Calculated properties

| compound | space group | functional | magnetization M [μB/atom] |
|---|---|---|---|
| Li3SbO4 | No. 13 | r2SCAN | 0.00 |
| LuKSe2 | No. 166 | r2SCAN | 0.00 |
| CrSc24Se23S24 | No. 1 | r2SCAN | 0.00 |
| Y2CaO4 | No. 227 | r2SCAN+rVV10 | 0.00 |
| Th2AsON | No. 156 | HSE06 | 0.00 |
| Bi2Sr2Te5 | No. 164 | r2SCAN | 0.00 |
| ordered GaTe0.25Se0.75 | No. 186 | r2SCAN | 0.00 |
| OsBaRb2O6 | No. 148 | r2SCAN | 0.00 |